[r2SCAN-D4//ωB97X-D3(BJ)] gas-phase dissociative electron attachment e⁻ + TiF4(NHMe2) → TiF3(NHMe2) + F⁻ (remark: not checked against measurements): thermochemical threshold energy at 0 K = 2.62 eV
[r2SCAN-D4//ωB97X-D3(BJ)] gas-phase dissociative ionization e⁻ + SiI(OMe)2 → SiI(OMe)⁺ + OCH3 + 2 e⁻ (remark: not checked against measurements): thermochemical threshold energy at 0 K = 11.43 eV
[CCSD(T)//ωB97X-D3(BJ)] gas-phase electron-impact dissociative ionization HfO + e⁻ → Hf⁺ + O + 2e⁻ (remark: not checked against measurements; includes a large, rough spin-orbit shift; an atom's spin-orbit lowering may be too small): thermochemical threshold energy at 0 K = 14.87 eV
[ωB97M-V//ωB97X-D3(BJ)] reaction W(CO)4(N2)(g) + e⁻ → W(CO)3(N2)(g) + CO⁺(g) + 2e⁻ (remark: not checked against measurements): thermochemical threshold energy at 0 K = 16.02 eV
[PBE0-D3(BJ)//ωB97X-D3(BJ)] the gas-phase dissociative electron attachment e⁻ + LiCl → Li⁻ + Cl (remark: not checked against measurements): thermochemical threshold energy at 0 K = 4.13 eV
[B2GP-PLYP-D3(BJ)//ωB97X-D3(BJ)] gas-phase dissociative electron attachment e⁻ + TeH(SiMe3) → TeH + SiMe3⁻ (remark: not checked against measurements): thermochemical threshold energy at 0 K = 2.15 eV
[PBE0-D3(BJ)//ωB97X-D3(BJ)] gas-phase dissociative ionization e⁻ + ZrCp(NMe2)2 → Zr(NMe2)2 + Cp⁺ + 2 e⁻ (remark: not checked against measurements; a ground state's spin is unsure): thermochemical threshold energy at 0 K = 12.64 eV
[CCSD(T)//ωB97X-D3(BJ)] the gas-phase ion-pair formation e⁻ + CF2BrI → CF2I⁺ + Br⁻ + e⁻ (remark: not checked against measurements): thermochemical threshold energy at 0 K = 7.48 eV
[ωB97M-V//ωB97X-D3(BJ)] process SnCl4(g) + e⁻ → SnCl3(g) + Cl⁺(g) + 2e⁻ (remark: not checked against measurements): thermochemical threshold energy at 0 K = 16.54 eV
[r2SCAN-D4//ωB97X-D3(BJ)] gas-phase ion-pair formation e⁻ + Hthd → (CH3)3CC(O)CHC(OH)C(CH2)(CH3)2⁺ (rearranged) + H⁻ + e⁻, parent molecule: 2,2,6,6-tetramethyl-3,5-heptanedione (enol) (remark: not checked against measurements): thermochemical threshold energy at 0 K = 8.79 eV
[r2SCAN-D4//ωB97X-D3(BJ)] the gas-phase dissociative ionization e⁻ + nacnac → CH3NCCHC(CH3)NCH3⁺ + CH3 + 2 e⁻, parent molecule: the neutral radical of the N,N'-dimethyl-2,4-pentanediiminato ligand (remark: not checked against measurements): thermochemical threshold energy at 0 K = 8.81 eV
[PBE0-D3(BJ)//ωB97X-D3(BJ)] gas-phase negative ion formation via e⁻ + RuOF2 → RuF2⁻ + O (remark: not checked against measurements): thermochemical threshold energy at 0 K = 2.09 eV
[B2GP-PLYP-D3(BJ)//ωB97X-D3(BJ)] gas-phase Cl⁺ formation via e⁻ + ReCl → Re + Cl⁺ + 2e⁻ (remark: not checked against measurements; includes a large, rough spin-orbit shift; a ground state's spin is unsure): thermochemical threshold energy at 0 K = 16.22 eV
[B2GP-PLYP-D3(BJ)//ωB97X-D3(BJ)] gas-phase dissociative ionization e⁻ + AlBr3(py) → AlBr3⁺ + pyridine + 2 e⁻, py: pyridine (remark: not checked against measurements): thermochemical threshold energy at 0 K = 12.18 eV
[B2GP-PLYP-D3(BJ)//ωB97X-D3(BJ)] gas-phase ion-pair formation e⁻ + Ga(CH2Ph)Cl2 → Ga(CH2Ph)Cl⁺ + Cl⁻ + e⁻ (remark: not checked against measurements): thermochemical threshold energy at 0 K = 7.48 eV
[B2GP-PLYP-D3(BJ)//ωB97X-D3(BJ)] ion-pair dissociation of gaseous Li(O2CH) into Li⁺ and O2CH⁻ by electron impact (remark: not checked against measurements): thermochemical threshold energy at 0 K = 7.28 eV